Calculated properties

metathesis reaction SiCl(CH3)3 + AlH3 → SiH(CH3)3 + AlH2Cl in the gas phase; PBE0-D3(BJ)//ωB97X-D3(BJ) (remark: not checked against measurements); ΔH‡(298 K) relative to separated reactants on the singlet surface: -1.2 kJ/mol
gas-phase reaction SiH2(NMe2)2 + NH3 → SiH2(NH2)(NMe2) + HNMe2; CCSD(T)//PBE0-D3(BJ) (remark: not checked against measurements; the barrier from the reactants' complex may be much higher); one-step enthalpic barrier at 298 K, measured from the isolated reactants: 106.4 kJ/mol
gas-phase abstraction Pt(CH3)3Cp + H → Pt(CH2)(CH3)2Cp + H2; ωB97M-V//ωB97X-D3(BJ) (remark: this method missed its lab check on activation energies); 298 K activation enthalpy for the doublet channel measured from the separated-reactant asymptote: 27.8 kJ/mol
gas-phase reaction SiH3N(C(CH3)(NCH(CH3)2))(CH(CH3)2) → SiHN(C(CH3)(NCH(CH3)2))(CH(CH3)2) + H2; ωB97M-V//PBE0-D3(BJ) (remark: this method missed its lab check on main-group barriers); activation enthalpy ΔH‡ at 298 K, one step: 232.5 kJ/mol